In-Ga-O in the amorphous phase (In:Ga at. ratio 1:1), In atom (bonded to 6 O at 2.07 to 2.27 Å), defect-free, melt-quenched sample 2; r2SCAN with semicore states (remark: such values missed their lab check, which had only other elements; a learned potential made the glass); quadrupole coupling C_Q of ¹¹⁵In -209 MHz
amorphous In-Ga-Zn oxide (In:Ga:Zn = 1:1:2), In atom (with a share of the trapped electrons; neighbours O at 2.16, 2.19, 2.30, 2.56 and 2.57 Å; nearest metal Zn at 2.77 Å; 2.01 Å from the defect) at an O vacancy (charge 0; the missing O was bonded to 2 In and 2 Zn; nearest metals Zn at 1.7 Å, In at 2.0 Å, In at 2.1 Å, Zn at 2.4 Å and In at 3.2 Å); HSE06 on r2SCAN geometries (remark: such values missed their lab check, which had only other elements; a learned potential made the glass); quadrupole coupling C_Q of ¹¹⁵In -321 MHz; field-gradient asymmetry η 0.53
amorphous indium gallium zinc oxide with an atomic ratio of In:Ga:Zn = 2:1:3, In atom (bonded to 5 O; to 6 O without the defect; 2.59 Å from the defect) at an O vacancy holding one H (charge -1; as H on metal; the missing O was bonded to 2 In and 2 Zn; nearest metals Zn at 1.9 Å, In at 1.9 Å, Zn at 2.3 Å, In at 2.6 Å and Zn at 3.7 Å); LAK on r2SCAN geometries (remark: such values missed their lab check, which had only other elements; a learned potential made the glass; it may ionize in a larger cell; metals trap two of the electrons, and in HSE06 such forms are almost never as stable as charge +1); quadrupole coupling C_Q of ¹¹⁵In -204 MHz
amorphous indium gallium zinc oxide with an atomic ratio of In:Ga:Zn = 3:1:1, In atom (bonded to 6 O; 3.52 Å from the defect) at interstitial H (charge -1; as a hydroxyl; nearest metals In at 2.5 Å, Zn at 2.7 Å, In at 2.7 Å, In at 2.8 Å and Zn at 3.1 Å); HSE06 on r2SCAN geometries (remark: such values missed their lab check, which had only other elements; a learned potential made the glass; it may ionize in a larger cell; metals trap two of the electrons, and in HSE06 such forms are almost never as stable as charge +1); quadrupole coupling C_Q of ¹¹⁵In 180 MHz
non-crystalline InGaZnO4, In atom (bonded to 6 O; 2.70 Å from the defect) at interstitial H (charge -1; as a hydroxyl; nearest metals Ga at 2.4 Å, Zn at 2.7 Å, In at 2.7 Å, Ga at 2.9 Å and Ga at 3.0 Å); LAK on r2SCAN geometries (remark: such values missed their lab check, which had only other elements; a learned potential made the glass; metals trap two of the electrons, and in HSE06 such forms are almost never as stable as charge +1; includes a lasting rearrangement of the glass; the sign means little, as η is near 1); quadrupole coupling C_Q of ¹¹⁵In -129 MHz
amorphous indium gallium zinc oxide with an atomic ratio of In:Ga:Zn = 3:1:2, In atom (bonded to 5 O; 2.89 Å from the defect) at interstitial H (charge -1; as a hydroxyl; nearest metals Zn at 2.4 Å, Zn at 2.4 Å, Zn at 2.5 Å, In at 2.8 Å and In at 2.9 Å); DFT-r2SCAN (remark: such values missed their lab check, which had only other elements; a learned potential made the glass; metals trap two of the electrons, and in HSE06 such forms are almost never as stable as charge +1); quadrupole coupling C_Q of ¹¹⁵In -266 MHz; field-gradient asymmetry η 0.54
amorphous indium gallium zinc oxide with an atomic ratio of In:Ga:Zn = 1:3:2, In atom (bonded to 5 O; to 6 O without the defect; 2.38 Å from the defect) at an O vacancy (charge +2; the missing O was bonded to 2 In and 1 Ga; nearest metals Ga at 2.0 Å, Ga at 2.4 Å, In at 2.4 Å, In at 3.0 Å and Ga at 3.0 Å); HSE06 on r2SCAN geometries (remark: such values missed their lab check, which had only other elements; a learned potential made the glass; includes a lasting rearrangement of the glass); quadrupole coupling C_Q of ¹¹⁵In -140 MHz
In-Zn-O in the amorphous phase (In:Zn at. ratio 1:3), In atom (bonded to 5 O; 3.49 Å from the defect) at an O vacancy holding one H (charge -1; as H on metal; the missing O was bonded to 1 In and 3 Zn; nearest metals Zn at 1.5 Å, Zn at 2.0 Å, Zn at 2.1 Å, In at 2.1 Å and In at 3.5 Å); DFT-r2SCAN (remark: such values missed their lab check, which had only other elements; a learned potential made the glass; it may ionize in a larger cell; metals trap two of the electrons, and in HSE06 such forms are almost never as stable as charge +1); quadrupole coupling C_Q of ¹¹⁵In -162 MHz; field-gradient asymmetry η 0.52
amorphous In-Ga-Zn oxide (In:Ga:Zn = 2:1:2), In atom (bonded to 6 O at 2.16 to 2.29 Å), defect-free, quenched sample 3; DFT-r2SCAN (remark: such values missed their lab check, which had only other elements; a learned potential made the glass); quadrupole coupling C_Q of ¹¹⁵In 134 MHz; field-gradient asymmetry η 0.13
amorphous indium gallium zinc oxide with an atomic ratio of In:Ga:Zn = 2:2:1, In atom (bonded to 6 O at 2.10 to 2.55 Å), defect-free, melt-quenched sample 7; HSE06 on r2SCAN geometries (remark: such values missed their lab check, which had only other elements; a learned potential made the glass; the sign means little, as η is near 1); quadrupole coupling C_Q of ¹¹⁵In -157 MHz
amorphous In-Ga-Zn oxide (In:Ga:Zn = 2:3:1), In atom (bonded to 6 O; 2.12 Å from the defect) at an O vacancy (charge +2; the missing O was bonded to 1 In and 2 Ga; nearest metals In at 2.1 Å, Ga at 2.3 Å, Ga at 2.5 Å, Ga at 2.6 Å and Ga at 3.5 Å); HSE06 on r2SCAN geometries (remark: such values missed their lab check, which had only other elements; a learned potential made the glass); quadrupole coupling C_Q of ¹¹⁵In 366 MHz
amorphous indium gallium zinc oxide with an atomic ratio of In:Ga:Zn = 10:1:1, In atom (bonded to 6 O; 3.66 Å from the defect) at an O vacancy (charge +2; the missing O was bonded to 2 In, 1 Ga and 1 Zn; nearest metals Zn at 1.9 Å, In at 2.3 Å, In at 2.5 Å, Ga at 2.5 Å and Ga at 3.6 Å); HSE06 on r2SCAN geometries (remark: such values missed their lab check, which had only other elements; a learned potential made the glass); quadrupole coupling C_Q of ¹¹⁵In -196 MHz
In-Zn-O in the amorphous phase (In:Zn at. ratio 1:1), In atom (bonded to 6 O; 3.94 Å from the defect) at interstitial H (charge -1; as H on metal; nearest metals In at 1.8 Å, In at 2.0 Å, In at 2.9 Å, In at 2.9 Å and In at 3.0 Å); HSE06 on r2SCAN geometries (remark: such values missed their lab check, which had only other elements; a learned potential made the glass; usually not the lowest form at this charge); quadrupole coupling C_Q of ¹¹⁵In -176 MHz
amorphous indium gallium zinc oxide with an atomic ratio of In:Ga:Zn = 4:2:3, In atom (bonded to 7 O; 3.69 Å from the defect) at an O vacancy holding one H (charge +1; as H on metal; the missing O was bonded to 2 In and 2 Zn; nearest metals Zn at 1.8 Å, Zn at 1.9 Å, In at 2.0 Å, In at 2.6 Å and In at 3.7 Å); LAK on r2SCAN geometries (remark: such values missed their lab check, which had only other elements; a learned potential made the glass); quadrupole coupling C_Q of ¹¹⁵In -140 MHz
amorphous In-Ga-Zn oxide (In:Ga:Zn = 2:1:1), In atom (bonded to 5 O; to 6 O without the defect; 2.60 Å from the defect) at an O vacancy (charge +2; the missing O was bonded to 2 In, 1 Ga and 1 Zn; nearest metals Zn at 2.2 Å, Ga at 2.4 Å, In at 2.4 Å, In at 2.6 Å and Zn at 3.5 Å); HSE06 on r2SCAN geometries (remark: such values missed their lab check, which had only other elements; a learned potential made the glass); quadrupole coupling C_Q of ¹¹⁵In 303 MHz
amorphous In-Zn oxide (In:Zn = 5:1), In atom (bonded to 6 O at 2.07 to 2.42 Å), defect-free, quenched sample 1; LAK on r2SCAN geometries (remark: such values missed their lab check, which had only other elements; a learned potential made the glass); quadrupole coupling C_Q of ¹¹⁵In 192 MHz
In-Ga-O in the amorphous phase (In:Ga at. ratio 3:1), In atom (bonded to 5 O; 3.93 Å from the defect) at an O vacancy holding two H (charge +2; as one H on metal and a hydroxyl; the missing O was bonded to 3 In; nearest metals In at 1.8 Å, In at 2.2 Å, In at 2.3 Å, In at 3.7 Å and In at 3.7 Å); LAK on r2SCAN geometries (remark: such values missed their lab check, which had only other elements; a learned potential made the glass); quadrupole coupling C_Q of ¹¹⁵In 183 MHz
In-Ga-O in the amorphous phase (In:Ga at. ratio 1:2), In atom (bonded to 6 O; 2.52 Å from the defect) at interstitial H (charge +1; as a hydroxyl; nearest metals Ga at 2.3 Å, In at 2.5 Å, In at 2.5 Å, Ga at 2.7 Å and Ga at 2.9 Å); LAK on r2SCAN geometries (remark: such values missed their lab check, which had only other elements; a learned potential made the glass); quadrupole coupling C_Q of ¹¹⁵In 235 MHz
amorphous In2O3, In atom (bonded to 5 O; 2.76 Å from the defect) at an O vacancy holding two H (charge +2; as one H on metal and a hydroxyl; the missing O was bonded to 4 In; nearest metals In at 2.0 Å, In at 2.3 Å, In at 2.4 Å, In at 3.0 Å and In at 3.7 Å); DFT-r2SCAN (remark: such values missed their lab check, which had only other elements; a learned potential made the glass); quadrupole coupling C_Q of ¹¹⁵In -315 MHz; field-gradient asymmetry η 0.61
amorphous indium gallium zinc oxide with an atomic ratio of In:Ga:Zn = 4:1:1, In atom (bonded to 4 O at 2.05 to 2.10 Å), defect-free, melt-quenched sample 3; DFT-r2SCAN (remark: such values missed their lab check, which had only other elements; a learned potential made the glass); quadrupole coupling C_Q of ¹¹⁵In 64 MHz; field-gradient asymmetry η 0.81
amorphous In-Ga-Zn oxide (In:Ga:Zn = 5:1:3), In atom (bonded to 6 O at 2.07 to 2.30 Å), defect-free, quenched sample 2; LAK on r2SCAN geometries (remark: such values missed their lab check, which had only other elements; a learned potential made the glass); quadrupole coupling C_Q of ¹¹⁵In -207 MHz
amorphous indium gallium zinc oxide with an atomic ratio of In:Ga:Zn = 5:1:6, In atom (with a share of the trapped electrons; neighbours O at 2.16, 2.19 and 2.21 Å; nearest metal Zn at 2.64 Å; 3.49 Å from the defect) at interstitial H (charge -1; as a hydroxyl; nearest metals Zn at 2.4 Å, Zn at 2.5 Å, Zn at 2.5 Å, Ga at 2.7 Å and In at 2.8 Å); DFT-r2SCAN (remark: such values missed their lab check, which had only other elements; a learned potential made the glass; it may ionize in a larger cell; metals trap two of the electrons, and in HSE06 such forms are almost never as stable as charge +1; includes a lasting rearrangement of the glass); quadrupole coupling C_Q of ¹¹⁵In -228 MHz; field-gradient asymmetry η 0.55
In-Ga-O in the amorphous phase (In:Ga at. ratio 2:1), In atom (neighbours O at 2.17, 2.23, 2.23, 2.25 and 2.29 Å; H at 1.86 Å; nearest metal In at 3.19 Å; 1.86 Å from the defect) at an O vacancy holding two H (charge 0; as two H on metals; the missing O was bonded to 4 In; nearest metals In at 2.1 Å, In at 2.2 Å, In at 2.6 Å, In at 2.6 Å and In at 3.5 Å); DFT-r2SCAN (remark: such values missed their lab check, which had only other elements; a learned potential made the glass); quadrupole coupling C_Q of ¹¹⁵In 132 MHz; field-gradient asymmetry η 0.65
amorphous indium gallium zinc oxide with an atomic ratio of In:Ga:Zn = 1:3:6, In atom (bonded to 5 O; to 6 O without the defect; 2.59 Å from the defect) at an O vacancy (charge +2; the missing O was bonded to 1 In, 2 Ga and 1 Zn; nearest metals Zn at 2.3 Å, In at 2.6 Å, Ga at 2.8 Å, Ga at 2.9 Å and Ga at 3.1 Å); LAK on r2SCAN geometries (remark: such values missed their lab check, which had only other elements; a learned potential made the glass); quadrupole coupling C_Q of ¹¹⁵In 357 MHz
amorphous In-Ga-Zn oxide (In:Ga:Zn = 1:1:4), In atom (bonded to 5 O; 3.19 Å from the defect) at an O vacancy holding two H (charge +2; as one H on metal and a hydroxyl; the missing O was bonded to 1 Ga and 2 Zn; nearest metals Ga at 1.8 Å, Zn at 1.9 Å, Zn at 2.9 Å, Ga at 3.3 Å and Zn at 3.4 Å); DFT-r2SCAN (remark: such values missed their lab check, which had only other elements; a learned potential made the glass); quadrupole coupling C_Q of ¹¹⁵In -243 MHz; field-gradient asymmetry η 0.83